Simulation summary

KCu5S4 (P-4m2)
functional: DFT-r2SCAN
total magnetic moment per atom: 0.00 μB/atom

orthorhombic Li-Ag-In compound Li$_4$Ag$_2$In (Cmmm, no. 65)
functional: DFT-PBEsol
E$_f$: -0.18 eV per atom

tetragonal cobalt beryllium germanide (Co$_2$BeGe$_2$) (I4/mmm, no. 139)
functional: DFT-r2SCAN
bulk elastic modulus: 151 GPa

monoclinic silver gallium chloride (Ag$_2$Ga$_3$Cl$_{13}$) (Cm, no. 8)
functional: r²SCAN+rVV10
crystal density: 2.98 g cm⁻³
cohesive energy (E$_{coh}$): 2.90 eV per atom

orthorhombic cesium tin fluoride (Cs$_3$SnF$_5$) (Amm2, no. 38)
functional: DFT-r2SCAN
E$_f$: -2.72 eV per atom

cubic Nb-Be compound NbBe$_2$ (Fd$\bar{3}$m, no. 227)
functional: DFT-r2SCAN
E$_f$: -0.21 eV per atom
experimental value: formation enthalpy = -14.6 kcal/mol (298 K)

CsCoO2 (I-42d)
functional: DFT-HSE06
computed band-gap energy: 2.89 eV

orthorhombic Ba$_2$SbCl (Pnma, no. 62)
functional: r²SCAN+rVV10
computed band-gap energy: 0.86 eV

K2MnVCl6 (Pmc21)
functional: r²SCAN+U+rVV10
E$_f$: -1.89 eV per atom

tetragonal lutetium oxychloride (LuOCl) (P4/nmm, no. 129)
functional: DFT-HSE06
computed direct band gap: 6.16 eV
crystal density: 6.69 g cm⁻³
formation energy ΔE$_{cp}$ relative to the most competing phases: 73 meV/atom

Zn2GaSbN4 (Pmn21)
functional: DFT-HSE06
computed direct band gap: 1.83 eV

hexagonal lutetium tantalum tungsten boride (LuTaW$_2$B$_8$) (P6/mmm, no. 191)
functional: DFT-r2SCAN
total magnetic moment per atom: 0.00 μB/atom

tetragonal nickel vanadium oxide (NiVO$_3$) (I4mm, no. 107)
functional: DFT-r2SCAN
total magnetic moment per atom: 0.00 μB/atom

LuYCl6 (Amm2)
functional: DFT-r2SCAN
E$_f$: -2.56 eV per atom

trigonal aluminum vanadate (AlVO$_4$) (P3$_1$21, no. 152)
functional: DFT-r2SCAN
total magnetic moment per atom: 0.00 μB/atom

Zr8H9 (R32)
functional: DFT-r2SCAN
E$_f$: -0.42 eV per atom

Be2NF (I-42d)
functional: DFT-r2SCAN
crystal density: 2.66 g cm⁻³
cohesive energy (E$_{coh}$): 5.22 eV per atom

monoclinic potassium manganese oxide (KMn$_2$O$_4$) (P2$_1$/m, no. 11), transition: Néel
functional: r²SCAN+U fit to orders
Curie-Weiss temperature from energy mapping: 21 K
width of the magnon spectrum from mapping the energies of magnetic orders onto a spin model: 32 meV
spin-wave speed c from a spin model fitted to the energies of magnetic orderings: 2.0 km s⁻¹

CuMnO3 (Cm)
functional: DFT-r2SCAN
atomic volume: 9.2 Å³ per atom

Er2Ir3Si5 (Ibam)
functional: DFT-PBE
remark: 4f moments left out
total magnetic moment per atom: 0.00 μB/atom

Ba2Co3O7 (P-421m)
functional: r²SCAN+U
computed band-gap energy: 1.05 eV

ErNiO3 (P21/c)
functional: r²SCAN+U
remark: 4f moments left out
maximum atomic magnetic moment μ$_{max}$: 1.48 Bohr magnetons
net magnetization: 0.22 T
magnetic energy difference ΔE = E$_{other}$ − E$_{FM}$ (lowest-energy other order): 27 meV per magnetic atom

orthorhombic Sr-Ir-Cu compound SrIr$_2$Cu$_3$ (Cmmm, no. 65)
functional: DFT-r2SCAN
atomic volume: 16.4 Å³ per atom

orthorhombic strontium lutetium copper sulfide (SrLuCuS$_3$) (Cmcm, no. 63)
functional: DFT-HSE06
computed band-gap energy: 2.24 eV